First-principles data

According to HSE06, a free-standing 2D crystal of SnSSe (cell parameters taken from PtSSe) has a theoretical smallest direct gap of 2.174 eV.